DFT results

| Formula | System | Functional | Remark | Charge state stable throughout the band gap of amorphous InGa$_3$Zn$_2$O$_8$ [e] |
|---|---|---|---|---|
| Si on Al's site near the interface of amorphous Al2O3 on amorphous InGa3Zn2O8 | 0.3 Å into the amorphous Al2O3 from interface 2, at a site bonded to 4 O | DFT (r2SCAN) | one site in one model; shallow levels aren't counted | 1 |
| tin substituting for gallium near the interface of amorphous HfO$_2$ on amorphous InGa$_3$Zn$_2$O$_8$ | 1.2 Å into the a-InGa$_3$Zn$_2$O$_8$ from interface 1 | DFT (r2SCAN) | one site in one model; shallow levels aren't counted; includes a wider rearrangement of the stack | 1 |